Simulation summary

Q: What does PBE0-D3(BJ)//ωB97X-D3(BJ) give for the gas-phase dissociative electron attachment e⁻ + Cr(CO)4(CNMe) → Cr(CO)4⁻ + CNMe (CNMe: methyl isocyanide) (remark: not checked against measurements)?
A: The thermochemical reaction threshold ΔE(0 K) is 0.15 eV.

Task: estimate the HSE06 hybrid DFT result for Mn on Ga's site next to interstitial F in wurtzite GaN (P63mc) (charge +1, spin 1, about Cs symmetry, nucleus: Ga with 4 N at 1.93 to 2.01 Å, 3.24 Å from the atom with the most spin, mean of 2 alike) (remark: may be spin-contaminated).
Answer: ⁶⁹Ga quadrupole coupling constant 17.9 MHz, nuclear quadrupole coupling asymmetry η 0.17, ∫(ρ↑ − ρ↓) dV over the atom's Voronoi cell 0.008 electrons, atomic s spin population ρ_s (PAW sphere) 0.003 electrons and site-projected net spin of p character (PAW sphere) 0.005 electrons

Task: estimate the r2SCAN+rVV10 result for a surface Hf atom (bonded to 6 O, and to Cl of the adsorbate; 3.9 Å below the adsorbate-free surface's top heavy atom) beside intact adsorbed TiCl4 on amorphous HfO2 with 6.7 F atoms/nm² (at a coverage of 0.84/nm²) (remark: one small patch, and a learned potential made the glass; the surface is metastable, as it has a lower form; a bond of the surface opens).
Answer: shortest Hf–O bond 2.06 Å, longest Hf-O bond distance 2.31 Å and hafnium–chlorine bond distance to the adsorbate 2.62 Å

Q: What does RPBE at r2SCAN's lattice give for the (H(i)–S(C)) defect complex in cubic diamond (carbon) (q = 0, point group Cs)?
A: The hydrogen–sulfur bond distance in the defect center is 1.290 Å.